Calculations on CdHOBr in P63mc (+4.5% biaxial strain in the (0001) plane) with vdW-DF2 yield an E(ε) − E(0) of 16.54 meV per atom and an average in-plane normal stress (+ tensile, − compressive) of 3.115 GPa.